RbBi2Br7 [P-1], (110) surface, 12.7 Å film; DFT (LDA); conduction band minimum below the vacuum level: 3.4 eV
Fe3Co4 [I4/mmm], (101) slab, 8.3 Å thin film; AM05 (remark: doubtful: it includes the strain energy of another functional's geometry); surface energy σ: 3.2 J m-2
BaPtTe [P63/mmc], (11-20) surface, 4.6 Å film; HSE12; ionization potential (IP): 3.4 eV
Hf3ZrIr4Sb4 [P-42m]; LAK; electronic density of states near the Fermi level (within about 0.4 eV): 0.199 states/eV per atom
InGaSe2 [P-6m2], Sn substituting for Ga (next to 1 In and 3 Se), 1 in 12; SevenNet-l3i5+D3(BJ) (machine-learned potential); substitution energy E_sub: 0.4 eV
In2GaP2As [I-4m2], neutral Li in an interstitial position, 30-site supercell; DFT-r2SCAN; maximum change in position of a host atom: 0.112 Å
SrCaNi4F12 [C2/m]; DFT-HSE06 (remark: doubtful: it includes the strain energy of another functional's geometry); formation energy referenced to the P-31m phases of SrNi2F6 and CaNi2F6: 5.110 meV/atom
Pt4S5Te3 [Pm]; r2SCAN+D3(BJ); volume per atom: 21 A^3/atom